ωB97X-D3(BJ) run on gas-phase reaction Hf(MeCp)2(CH3)2 + SiH(NH2)3 → HfH(MeCp)(CH3)2 + Si(NH2)3(cyclo[C(CH3)CHCHCHCH]), second reactant: a molecular model of a hydride on nitride; surface modeled: silicon nitride finished: Hf–H internuclear separation for the new bond in the first-listed product = 1.88 angstrom, MBO of the newly formed Hf–H bond in product 1 = 0.97, Hirshfeld charge q(Hf) in the first product = 0.61 e, r(Si–C) for the bond formed in the second product = 1.92 angstrom, Mayer bond order of the new Si-C bond in the second product = 0.86, Hirshfeld partial charge q(Si) in the second product = 0.45 e